gaseous PCl2(OSiMe3), name: dichloro(trimethylsiloxy)phosphine; binary-encounter-Bethe (BEB) theory on Hartree-Fock orbitals with an ωB97M-V threshold (remark: not checked against measurements); rate coefficient for ionization by electron impact (Maxwell–Boltzmann distribution, k_BT_e = 2 eV): 3.4e-16 m³/s; rate coefficient for ionization by electron impact (Maxwell–Boltzmann distribution, k_BT_e = 3 eV): 3.2e-15 m³/s; rate coefficient for ionization by electron impact (Maxwell–Boltzmann distribution, k_BT_e = 5 eV): 2.4e-14 m³/s; rate coefficient for ionization by electron impact (Maxwell–Boltzmann distribution, k_BT_e = 10 eV): 1.4e-13 m³/s
gaseous SbO, name: antimony monoxide; binary-encounter-Bethe (BEB) theory on Hartree-Fock orbitals with an ωB97M-V threshold (remark: not checked against measurements); rate coefficient for ionization by electron impact (Maxwell–Boltzmann distribution, k_BT_e = 2 eV): 4.2e-16 m³/s; rate coefficient for ionization by electron impact (Maxwell–Boltzmann distribution, k_BT_e = 3 eV): 2.5e-15 m³/s; rate coefficient for ionization by electron impact (Maxwell–Boltzmann distribution, k_BT_e = 5 eV): 1.2e-14 m³/s; rate coefficient for ionization by electron impact (Maxwell–Boltzmann distribution, k_BT_e = 10 eV): 4.9e-14 m³/s
gaseous CoH(CO)4, name: tetracarbonylhydridocobalt; binary-encounter-Bethe (BEB) theory on Hartree-Fock orbitals with an ωB97M-V threshold (remark: not checked against measurements; its ionization threshold is unsure; Hartree-Fock's electronic state may differ from DFT's); rate coefficient for ionization by electron impact (Maxwell–Boltzmann distribution, k_BT_e = 2 eV): 2.5e-16 m³/s; rate coefficient for ionization by electron impact (Maxwell–Boltzmann distribution, k_BT_e = 3 eV): 1.7e-15 m³/s; rate coefficient for ionization by electron impact (Maxwell–Boltzmann distribution, k_BT_e = 5 eV): 1.1e-14 m³/s; rate coefficient for ionization by electron impact (Maxwell–Boltzmann distribution, k_BT_e = 10 eV): 6.7e-14 m³/s
gaseous Nb(SH), name: (sulfanyl)niobium; binary-encounter-Bethe (BEB) theory on Hartree-Fock orbitals with an ωB97M-V threshold (remark: not checked against measurements; Hartree-Fock's electronic state may differ from DFT's); rate coefficient for ionization by electron impact (Maxwell–Boltzmann distribution, k_BT_e = 2 eV): 1.2e-15 m³/s; rate coefficient for ionization by electron impact (Maxwell–Boltzmann distribution, k_BT_e = 3 eV): 6.4e-15 m³/s; rate coefficient for ionization by electron impact (Maxwell–Boltzmann distribution, k_BT_e = 5 eV): 2.9e-14 m³/s; rate coefficient for ionization by electron impact (Maxwell–Boltzmann distribution, k_BT_e = 10 eV): 1.1e-13 m³/s
gaseous ZrCl2(OMe), name: dichloro(methoxo)zirconium; binary-encounter-Bethe (BEB) theory on Hartree-Fock orbitals with an ωB97M-V threshold (remark: not checked against measurements; Hartree-Fock's electronic state may differ from DFT's); rate coefficient for ionization by electron impact (Maxwell–Boltzmann distribution, k_BT_e = 2 eV): 5.1e-16 m³/s; rate coefficient for ionization by electron impact (Maxwell–Boltzmann distribution, k_BT_e = 3 eV): 3.4e-15 m³/s; rate coefficient for ionization by electron impact (Maxwell–Boltzmann distribution, k_BT_e = 5 eV): 2e-14 m³/s; rate coefficient for ionization by electron impact (Maxwell–Boltzmann distribution, k_BT_e = 10 eV): 1e-13 m³/s
gaseous iPrOH, name: isopropanol; binary-encounter-Bethe (BEB) theory on Hartree-Fock orbitals with an ωB97M-V threshold (remark: not checked against measurements); rate coefficient for ionization by electron impact (Maxwell–Boltzmann distribution, k_BT_e = 2 eV): 1.1e-16 m³/s; rate coefficient for ionization by electron impact (Maxwell–Boltzmann distribution, k_BT_e = 3 eV): 1.2e-15 m³/s; rate coefficient for ionization by electron impact (Maxwell–Boltzmann distribution, k_BT_e = 5 eV): 9.3e-15 m³/s; rate coefficient for ionization by electron impact (Maxwell–Boltzmann distribution, k_BT_e = 10 eV): 5.7e-14 m³/s
gaseous MoCl2Br2, name: dibromodichloromolybdenum; binary-encounter-Bethe (BEB) theory on Hartree-Fock orbitals with an ωB97M-V threshold (remark: not checked against measurements; Hartree-Fock's electronic state may differ from DFT's); rate coefficient for ionization by electron impact (Maxwell–Boltzmann distribution, k_BT_e = 2 eV): 4.2e-16 m³/s; rate coefficient for ionization by electron impact (Maxwell–Boltzmann distribution, k_BT_e = 3 eV): 3.5e-15 m³/s; rate coefficient for ionization by electron impact (Maxwell–Boltzmann distribution, k_BT_e = 5 eV): 2.4e-14 m³/s; rate coefficient for ionization by electron impact (Maxwell–Boltzmann distribution, k_BT_e = 10 eV): 1.2e-13 m³/s
gaseous SnCl2(NMe2), name: dichloro(dimethylamido)tin; binary-encounter-Bethe (BEB) theory on Hartree-Fock orbitals with an ωB97M-V threshold (remark: not checked against measurements; its ionization threshold is unsure); rate coefficient for ionization by electron impact (Maxwell–Boltzmann distribution, k_BT_e = 2 eV): 5.8e-16 m³/s; rate coefficient for ionization by electron impact (Maxwell–Boltzmann distribution, k_BT_e = 3 eV): 4.3e-15 m³/s; rate coefficient for ionization by electron impact (Maxwell–Boltzmann distribution, k_BT_e = 5 eV): 2.6e-14 m³/s; rate coefficient for ionization by electron impact (Maxwell–Boltzmann distribution, k_BT_e = 10 eV): 1.3e-13 m³/s